Computed values

| Formula | Symmetry | System | Method | Remark | Result |
|---|---|---|---|---|---|
| bimolecular gas-phase exchange Rh(CH2CHCH2)(CO)2 + AlH3 → RhH(CO)2 + AlH2(CH2CHCH2) | - | - | ωB97X-D3(BJ) | - | reacting Rh-C bond length in reactant 1 2.17 Å; Mayer bond order of the reacting Rh-C bond in the first reactant 1.51; Rh Hirshfeld charge (first reactant) 0.16 e; length of the reacting Al–H bond in the second reactant 1.59 Å; Mayer bond order of the second reactant's reacting aluminum–hydrogen bond 0.95; q_Hirshfeld(Al) in reactant 2 0.49 e |
| SiO2 on Si(001) | - | at interface 1 | HISS | one small model of the interface; the same calculation in HSE06 missed its lab check | VBO, Si relative to a-SiO2, Ev(Si) − Ev(a-SiO2) 4.09 eV; conduction band offset, EC(a-SiO2) − EC(Si) 3.04 eV |
| amorphous In-Ga-Zn oxide (In:Ga:Zn = 1:3:2) | - | O atom (bonded to 1 Ga and 2 Zn; 3.36 Å from the defect) at interstitial H (charge -1; as a hydroxyl; nearest metals Zn at 2.4 Å, Zn at 2.5 Å, Ga at 2.5 Å, Zn at 2.8 Å and In at 3.1 Å) | HSE06 on r2SCAN geometries | such values missed their lab check; a learned potential made the glass; metals trap two of the electrons, and in HSE06 such forms are almost never as stable as charge +1; includes a lasting rearrangement of the glass | oxygen-17 quadrupolar coupling C_Q 3.49 MHz |
| amorphous In-Ga-Zn oxide (In:Ga:Zn = 2:1:2) | - | O atom (bonded to 2 In and 1 Ga; to 3 In and 1 Ga without the defect; 3.55 Å from the defect) at interstitial H (charge +1; as a hydroxyl; nearest metals Ga at 2.3 Å, Zn at 2.5 Å, In at 2.5 Å, Ga at 2.6 Å and Zn at 2.9 Å) | r²SCAN | not checked against measurements; a learned potential made the glass; without the cell's charged background, about 0.2 eV higher per unit of positive charge; with the core hole its sign may differ | O 1s binding energy shift in the initial-state approximation, relative to the O mean in the pristine film 0.29 eV; O 1s binding energy shift in the initial-state approximation, relative to the same atom without the defect -0.02 eV |
| bare C54-TiSi2(001) | - | surface Si atom (bonded to Si and 4 Ti, and to Ti of the adsorbate; 0.2 Å below the adsorbate-free surface's top heavy atom; one of 2 alike) beside reacted TiCl4 (split into Cl3Ti (on Si and Ti) and Cl (on Ti)), coverage 0.64 per nm² | RPBE ΔSCF on r2SCAN+rVV10 geometries | its lab check passed, but had no case like this; the thin slab distorts; the surface is metastable, as it has a lower form; other products may be lower | Si 2p3/2 XPS peak position on a Fermi-referenced binding-energy scale calibrated with one measured line 98.99 eV; silicon 2p3/2 core-electron binding energy shift (ΔCEBE) from the same level in the substrate -0.09 eV |
| amorphous SiO2 with 4.1 OH per nm² | - | etch step (*O)3Si(OH) + H2O(g) + NH3(g) → (*O)2Si(OH)2 + *OH + NH3(g) (H2O breaking the Si-O back bond, with NH3 as the proton's relay), at the Si that starts bonded to O at 1.59, O at 1.62, O at 1.64 and O at 1.65 Å, whose 1.62 Å bond breaks, 1.45 nm² cell | HSE06-D3(BJ)//r2SCAN+rVV10 with a CCSD(T) cluster correction | r2SCAN+rVV10 missed its lab check on barriers; one patch of a glass that a learned potential made; one site of one small amorphous model; the saddle covers only part of the step; the surface is metastable, as it has a lower form | ΔE‡ relative to the adsorbed reactants 1.19 eV; transition-state energy minus the sum of the isolated reactant energies -0.28 eV; E(TS) − E(adsorbed products) 0.19 eV |
| removal of one neutral bromine atom from GeBr3⁺ in vacuum to leave GeBr2⁺ | - | - | ωB97M-V//ωB97X-D3(BJ) | not checked against measurements | dissociation energy at 0 K 2.88 eV |
| gaseous GeEt2 | - | name: diethylgermanium | r2SCAN-D4//ωB97X-D3(BJ) | not checked against measurements | IP_vert 7.84 eV; ionization energy (adiabatic) 7.42 eV; vertical electron affinity (VEA) 0.68 eV; electron affinity E(optimized neutral) − E(optimized anion) 0.80 eV; vertical detachment energy (VDE) of the anion 0.83 eV |
| a-Si3N4 with 4.3 NH2/nm² and 4.3 NH/nm² | - | bis(ethylcyclopentadienyl)ruthenium adsorbed on a full inhibitor layer of butylamine (bound by BuNH2 → C4H11N*; 1.7 per nm²), less one molecule per cell,, 1.16 nm² supercell, gas pressure 10 Pa | transition-state theory on HSE06-D3(BJ)//r2SCAN+rVV10 | not checked against measurements; one patch of a glass that a learned potential made; the slab has a lower form; with estimated vibrations | log10 of the equilibrium fractional coverage by the intact molecule at 250 °C, ignoring reactions -4.4 |
| Al in place of Ga at the 180° domain wall on (21-30) in wurtzite GaN | - | an IDB* with a kink every 2½ cells, whose step moves those kinks, charge 0, one defect per 87 Å² of wall | r2SCAN+rVV10 | - | distance from Al to its nearest bonded neighbour at the lowest-energy domain-wall site 1.86 Å; QB(Al), lowest-energy site at the wall 2.50 e; smallest Al bond length, lower-energy domain 1.89 Å; Bader charge of Al in its preferred domain 2.50 e |
| [Ir(NH3)2(H2O)4]⁴⁺ ion in water | - | octahedral, spin multiplicity 2 | ωB97M-V/SMD//B3LYP-D4 with no outer waters | - | IAO-derived charge on the iridium atom 1.74 e; ⟨q_IAO(NH3)⟩ per ligand 0.46 e; average net charge per water ligand from IAO population analysis 0.34 e; net atomic charge of the most positive H from IAO population analysis 0.489 e; Ir atomic spin density 0.84 |
| low-density amorphous structure of InGaZnO4 at 4.75 grams per cubic centimetre | - | In atom (with a share of the trapped electrons; neighbours O at 2.11, 2.16, 2.37 and 2.44 Å; nearest metal Zn at 2.63 Å; 4.04 Å from the defect) at an O vacancy holding one H (charge -1; as H on metal; the missing O was bonded to 1 In and 3 Zn; nearest metals Zn at 1.7 Å, In at 2.0 Å, Zn at 2.3 Å, Zn at 3.1 Å and Zn at 3.2 Å) | r²SCAN | not checked against measurements; a learned potential made the glass; it may ionize in a larger cell; metals trap two of the electrons, and in HSE06 such forms are almost never as stable as charge +1; without the cell's charged background, about 0.2 eV higher per unit of positive charge; with the core hole its sign may differ | In 1s binding energy shift in the initial-state approximation, relative to the In mean in the pristine film -0.28 eV; In 1s binding energy shift in the initial-state approximation, relative to the same atom without the defect -0.54 eV |
| clean anatase TiO2(101) surface | - | surface Ti atom (bonded to 4 O, and to F of the adsorbate; 0.8 Å below the adsorbate-free surface's top heavy atom) beside reacted MoF6 (split into F5Mo (on O and Ti) and F (on Ti)), surface coverage 0.86 nm⁻² | HSE06 ΔSCF on r2SCAN+rVV10 geometries | its lab check passed, but had no case like this; its calibration, in a metal, may not carry over; other products may be lower; less sure, as electrons probably drifted into a level that the hole pulls down; less sure for a transition metal in a compound | Ti 2p3/2 core-level binding energy (CLBE, from the surface's pre-adsorption vacuum level, aligned to one measured peak) 463.83 eV |
| fluorinated m-HfO2(-111) with 18.3 F/nm² | - | reaction Hf* + 4 F* + 4 HCOOH(g) → Hf vacancy + Hf(HCOO)4(g) + 4 HF(g) at a top Hf atom (originally bonded to already come out onto the surface, 6.3 Å from its site, and has 6 F), reconstructed surface, 1.31 nm² cell | rev-vdW-DF2//r2SCAN+rVV10 | r2SCAN+rVV10 missed its lab check on which materials etch; the surface has many rebuilt forms, and lower ones may exist; the surface is metastable, as it has a lower form | overall reaction energy, normalised to the number of atoms removed 3.16 eV |
| TaN | P-6m2, #187 | WC structure, under uniaxial tensile stress along [2-1-10] | PBEsol | not checked against measurements | engineering strain corresponding to the ideal tensile strength 25 % |
| Si | Fd-3m, #227 | Au substituting for Si at the interstitial-type Frank partial, Burgers vector 1/3⟨111⟩, line along ⟨110⟩, fault plane (111), core structure: 5/7 ring, with every atom fourfold, one defect per 15.4 Å of line | r²SCAN | - | shortest interatomic distance to Au at the core in charge state -1 2.43 Å; q_Löwdin(Au) at the dislocation core, defect charge q = -1 0.63 e; core-centre distance of the minimum-energy site, charge -1 2.3 Å; excess Voronoi volume, in the undecorated dislocation core, of the lowest-energy site for defect charge -1 5.0 % |